First-principles data

Task: estimate the r²SCAN+U+rVV10 result for Gd2W4O15 (#2) (remark: without LO-TO splitting).
Answer: highest Γ-point phonon frequency 985 cm⁻¹

Q: What does DFT-HSE06 give for Ba2Cu2S3 (#12)?
A: The calculated minimum vertical gap between the valence and conduction bands is 2.17 eV, the bandgap calculated with spin–orbit coupling (SOC) is 2.09 eV, the mass density is 5.17 g/cc and the decomposition energy (negative if stable) is 82 meV per atom.

Task: estimate the AMSET (on HSE06's bands) result for InSe2 (C2/m).
Answer: electron mobility in the photodiode 268.5 cm2/V·s and μ_p in the photodiode 51.8 cm2/V·s

Task: estimate the r²SCAN, Reuss's bound at 300 K result for FeSi-type OsSi (P213).
Answer: r2SCAN Reuss-averaged bulk modulus at 300 K 219.2 GPa

Task: estimate the r²SCAN+rVV10 result for KPt2Se3 (#166).
Answer: formation energy per atom -0.72 eV/atom

Task: estimate the r²SCAN with the gap of HSE06, with independent particles result for wurtz-stannite Cu2MnSiS4.
Answer: k (film, λ = 248 nm) 0.83 and n_film(248 nm) 2.93

Task: estimate the r²SCAN+rVV10 result for KCd2Bi2 (#129).
Answer: bulk elastic modulus 37 GPa

Q: What does perturbation theory (r²SCAN) give for wurtzite-derived Zn2PN3?
A: The high-frequency dielectric constant ε_∞ used in the AMSET calculation is 5.0.

Task: estimate the DFT-r2SCAN result for Ti2Al4C5 (#166).
Answer: formation energy per atom -0.42 eV/atom

Q: What does DFT-r2SCAN give for AgAuSe (#12)?
A: The bulk elastic modulus is 32 GPa.

Q: What does r²SCAN+U give for AcFeO3 (Pm-3m)?
A: The shear modulus G is 103 GPa and the elastic modulus is 261 GPa.

Q: What does DFT-r2SCAN give for the (0001) rhombohedral indium oxide surface?
A: The surface energy σ is 1.36 J m⁻².

Task: estimate the DFT-HSE06 result for CuInSeS (Cc) (temperature: 300).
Answer: lattice thermal conductivity along the most conductive direction at 300 K from the Boltzmann transport equation with HSE06 6.60 W/m-K, Tr(κ_L)/3 of the isotope-pure crystal at 300 K from the phonon Boltzmann equation with HSE06 6.04 W/m-K, four-phonon scattering fraction for heat-carrying phonons at 300 K (BTE, HSE06) 16.3 %, cutoff MFP giving half of the total lattice thermal conductivity at 300 K by the BTE with the HSE06 hybrid functional 257.3 nm, lattice thermal conductivity along the a axis at 300 K from the Boltzmann transport equation with HSE06 6.09 W/m-K and lattice thermal conductivity κ_b at 300 K from HSE06 BTE calculations 5.41 W/m-K

Q: What does PBEsol, with the gap widened to HSE06's give for 2H-SnS2 (P-3m1)?
A: The electronic dielectric constant with a scissor shift to the HSE06 band gap is 7.1 and the static dielectric constant with the band gap corrected to the HSE06 value is 13.7.

Task: estimate the DFT-r2SCAN result for Sc2MgN (#59) (remark: the magnetic order is undecided).
Answer: largest atomic magnetic moment 0.11 μ_B, J_s 0.08 T and absolute spin polarisation at the Fermi level 10 %

Q: What does r²SCAN+rVV10 give for the (110) C6O2N4F6 surface (#14)?
A: The surface energy σ is 0.14 J m⁻².

Q: What does the Boltzmann equation for a metal (r²SCAN, scaled by Ziman's formula, with PBEsol's spin-orbit correction) give for HfIrAl5 (#123)?
A: The phonon contribution to the resistivity at 77 K from Ziman's formula with the r2SCAN functional and any spin-orbit coupling (SOC) correction is 2.49 uOhm cm.

Q: What does r²SCAN+rVV10 give for BaZnSiO4 (P63)?
A: The volume per atom is 14.7 Å³ per atom.

Q: What does anisotropic Eliashberg theory in r²SCAN give for 9R Li (R-3m)?
A: The anisotropic Eliashberg Tc with the r2SCAN functional (incl. SOC correction, if any) is 0.2 K.

Q: What does Boltzmann equation in r²SCAN give for Mg5SeS4 (#166) (temperature: 300)?
A: The average lattice thermal conductivity at 300 K from the Boltzmann transport equation with r2SCAN is 6.19 W/m-K, the lowest principal lattice thermal conductivity at 300 K from the phonon Boltzmann equation with r2SCAN force constants is 4.90 W/m-K, the κ_L,max/κ_L,min at 300 K (r2SCAN, BTE) is 1.39, the average frequency-normalised phonon broadening at 300 K at the r2SCAN level is 1.7 % and the r2SCAN coherence fraction κ_C/(κ_P + κ_C) at 300 K is 8.15 %.

Task: estimate the DFT-r2SCAN result for Tm2Ni2Sn (P4/mbm).
Answer: volume per atom 18.7 Å³ per atom

Task: estimate the DFT-HSE06 result for Ga4GeAs2Te (#121).
Answer: calculated VBM–CBM gap 1.01 eV

Task: estimate the r²SCAN+rVV10 result for Co4Ni3 (#146).
Answer: formation energy per atom 0.00 eV/atom

Q: What does r²SCAN with the gap of HSE06, with independent particles give for perovskite lanthanum lutetium oxide?
A: The k (film, λ = 193 nm) is 0.05 and the n_film(193 nm) is 2.64.

Q: What does DFT-HSE06 give for Ti3SnO8 (#3)?
A: The calculated VBM–CBM gap is 4.01 eV.

Task: estimate the DFT-r2SCAN result for SrRh3As2 (#74).
Answer: transport spin polarisation P_t (negative for minority spin) 0.00 %, lowest plasma frequency ω_p along any direction 1.81 eV, ω_p (maximum over directions) 3.04 eV, resistivity–mean free path product 24.3 10⁻¹⁶ Ω m², ρ × λ (best axis) 18.3 10⁻¹⁶ Ω m² and ρλ along the worst axis 40.3 10⁻¹⁶ Ω m²

Q: What does strained cells' stresses (r²SCAN+rVV10) give for ZnIn2SnP4 (#82) (temperature: 600, bands: hse06, carriers: electrons, doping: 19)?
A: The P-wave modulus (AMSET input) is 124 GPa.

Task: estimate the r²SCAN+D4 result for the (10-3) SbAs3Te6 surface (#11).
Answer: surface energy σ 0.18 J m⁻²

Q: What does r²SCAN+U give for CaNiGe2O6 (C2/c)?
A: The magnetization M is 0.00 Bohr magnetons per atom.

Q: What does HSE06+D3 give for K4CdAs2 (#166)?
A: The calculated minimum vertical gap between the valence and conduction bands is 1.48 eV, the mass density is 2.76 g/cc and the decomposition energy (negative if stable) is 19 meV per atom.

Task: estimate the r²SCAN+U result for magnesium cobaltite (MgCo2O4) (#227).
Answer: mass density 5.18 g/cc and decomposition energy (negative if stable) -17 meV per atom

Q: What does Boltzmann transport at a constant relaxation time (r²SCAN's bands fitted to HSE06's, with spin-orbit coupling) give for GeTe (Pnma) (temperature: 900, bands: hse06, doping: 20)?
A: The S (n-type, 10²⁰ cm⁻³, 900 K, constant τ) is -189 uV/K, the electron conductivity effective mass m*_c (n = 10²⁰ cm⁻³, T = 900 K) is 0.27 m_e, the Fermi surface complexity factor at 900 K for an electron concentration of 10²⁰ cm⁻³ is 3.6, the n-type PF_max (900 K, τ = 10 fs) is 56.1 μW/(cm K²), the maximum n-type power factor along the best axis at 900 K (τ = 10 fs) is 96.0 μW/(cm K²) and the thermoelectric power factor (PF) anisotropy ratio, best/worst axis, with electron doping optimized for the best axis (T = 900 K) is 5.8.